Q: What does PBEsol on r2SCAN+rVV10 geometries give for a shorted capacitor of polar (Pca21) HfO2 (001) between Mo(110) electrodes (8 cation planes thick, bcc Mo strained to fit the film, abrupt single-domain model, polarization counted from cubic fluorite) (remark: the same calculation in HSE06 missed its lab check)?
A: The electron barrier (interface that the polarization points away from) is 1.74 eV, the electron barrier (interface that the polarization points toward) is 1.95 eV, the hole barrier (interface that the polarization points away from) is 2.66 eV and the hole barrier (interface that the polarization points toward) is 2.45 eV.

Task: estimate the PBEsol on r2SCAN+rVV10 geometries result for a shorted capacitor of wurtzite Al0.86Sc0.14N (0001) between Ru(0001) electrodes (8 cation planes thick, ordered alloy with zigzag chains of the rarer cation, hcp Ru strained to fit the film, abrupt single-domain model) (remark: the same calculation in HSE06 missed its lab check).
Answer: electron barrier (interface that the polarization points away from) 1.60 eV, electron barrier (interface that the polarization points toward) 1.92 eV, hole barrier (interface that the polarization points away from) 1.78 eV and hole barrier (interface that the polarization points toward) 1.47 eV

Task: estimate the PBEsol with a finer k-mesh on r2SCAN+rVV10 geometries result for a ferroelectric Pca2_1 Hf$_{0.5}$Zr$_{0.5}$O$_2$(001) film sandwiched between Mo(110) electrodes under short-circuit conditions (8 cation planes thick, ordered alloy, bcc Mo strained to fit the film, abrupt single-domain model, polarization counted from cubic fluorite, with Ti in place of all the outermost cations at its top interface, polarized away from the top interface) (remark: the same calculation in HSE06 missed its lab check).
Answer: electron barrier (interface that the polarization points away from) 1.09 eV, electron barrier (interface that the polarization points toward) 1.29 eV, hole barrier (interface that the polarization points away from) 2.96 eV and hole barrier (interface that the polarization points toward) 2.75 eV

Q: What does PBEsol with a finer k-mesh on r2SCAN+rVV10 geometries give for a wurtzite Al$_{0.67}$Sc$_{0.33}$N(0001) capacitor with short-circuited Al(111) electrodes (8 cation planes thick, ordered alloy with zigzag chains of the rarer cation, fcc Al strained to fit the film, abrupt single-domain model, with 1/3 H added for each outermost cation at its top interface, polarized away from the top interface) (remark: the same calculation in HSE06 missed its lab check; an electrode reconstructed)?
A: The electron barrier (interface that the polarization points away from) is 0.71 eV, the electron barrier (interface that the polarization points toward) is 0.87 eV, the hole barrier (interface that the polarization points away from) is 2.16 eV and the hole barrier (interface that the polarization points toward) is 2.00 eV.